Relaxed structures from a DFT study of the reaction NiCp(NO)* → Ni(cyclo[CCHCHCHCH])(NO)* + H* on Si-terminated NiSi2(111) precovered with 7.8 Cl per nm²

They can include metastable forms and reference structures, such as a clean host or a free molecule. Learned potentials proposed many of the starting structures, and made any amorphous part.

A slab (Cl9Ni36Si72), relaxed in rev-vdW-DF2 with the first 54 atoms held:
117
Lattice="11.5344 0 0 -5.7672 9.9891 0 0 0 30" pbc="T T F"
Si 0 2.22 6
Si 3.845 2.22 6
Si 7.69 2.22 6
Si -1.922 5.55 6
Si 1.922 5.55 6
Si 5.767 5.55 6
Si -3.845 8.879 6
Si 0 8.879 6
Si 3.845 8.879 6
Ni 1.922 1.11 6.785
Ni 5.767 1.11 6.785
Ni 9.612 1.11 6.785
Ni 0 4.44 6.785
Ni 3.845 4.44 6.785
Ni 7.69 4.44 6.785
Ni -1.922 7.769 6.785
Ni 1.922 7.769 6.785
Ni 5.767 7.769 6.785
Si 0 0 7.57
Si 3.845 0 7.57
Si 7.69 0 7.57
Si -1.922 3.33 7.57
Si 1.922 3.33 7.57
Si 5.767 3.33 7.57
Si -3.845 6.659 7.57
Si 0 6.659 7.57
Si 3.845 6.659 7.57
Si 1.922 1.11 9.139
Si 5.767 1.11 9.139
Si 9.612 1.11 9.139
Si 0 4.44 9.139
Si 3.845 4.44 9.139
Si 7.69 4.44 9.139
Si -1.922 7.769 9.139
Si 1.922 7.769 9.139
Si 5.767 7.769 9.139
Ni 0 0 9.924
Ni 3.845 0 9.924
Ni 7.69 0 9.924
Ni -1.922 3.33 9.924
Ni 1.922 3.33 9.924
Ni 5.767 3.33 9.924
Ni -3.845 6.659 9.924
Ni 0 6.659 9.924
Ni 3.845 6.659 9.924
Si 0 2.22 10.709
Si 3.845 2.22 10.709
Si 7.69 2.22 10.709
Si -1.922 5.55 10.709
Si 1.922 5.55 10.709
Si 5.767 5.55 10.709
Si -3.845 8.879 10.709
Si 0 8.879 10.709
Si 3.845 8.879 10.709
Si -1.88 3.307 12.298
Si 1.953 3.308 12.275
Si 5.797 3.313 12.294
Si -3.81 6.639 12.313
Si 0.04 6.631 12.299
Si 3.867 6.643 12.291
Si -5.745 9.976 12.28
Si -1.899 9.965 12.288
Si 1.954 9.968 12.295
Ni 0.049 2.199 13.048
Ni 3.876 2.193 12.996
Ni 7.733 2.194 13.037
Ni 1.958 5.512 13.041
Ni 5.78 5.534 13.045
Ni 0.039 8.85 13.033
Ni -3.831 8.876 13.043
Ni 3.873 8.863 13.033
Ni -1.859 5.514 13.066
Si 5.796 1.09 13.822
Si 7.712 4.42 13.787
Si 1.963 7.727 13.833
Si -1.902 7.759 13.792
Si 1.962 1.105 13.907
Si 9.667 1.094 13.852
Si 0.058 4.4 13.929
Si 3.866 4.403 13.891
Si 5.784 7.755 13.853
Si 3.912 2.171 15.369
Si 0.085 2.213 15.479
Si 7.717 2.19 15.489
Si -1.918 5.546 15.533
Si 1.963 5.482 15.494
Si 5.754 5.525 15.52
Si -3.833 8.906 15.489
Si 0.033 8.866 15.492
Si 3.869 8.867 15.477
Ni 7.685 4.429 16.017
Ni -1.922 7.777 16.022
Ni 5.803 1.086 16.084
Ni 9.667 1.094 16.104
Ni 1.962 7.733 16.072
Ni 5.782 7.765 16.115
Ni 2.021 1.134 16.221
Ni 3.869 4.34 16.178
Ni -0.038 4.459 16.206
Si 9.529 3.294 16.933
Si -3.831 6.652 16.923
Si -0.006 6.749 16.936
Si 5.826 3.292 16.99
Si 3.86 6.608 17
Si -1.856 9.948 17.001
Si -5.727 9.987 16.964
Si 1.957 9.963 16.974
Si 2.594 2.964 17.593
Cl 0.819 3.965 18.266
Cl 9.419 3.261 19.007
Cl 6.166 3.443 19.022
Cl -3.786 6.611 18.992
Cl -0.032 6.862 19.007
Cl -1.817 9.595 19.039
Cl 2.007 9.947 19.047
Cl 3.849 6.603 19.077
Cl 3.166 2.626 19.566
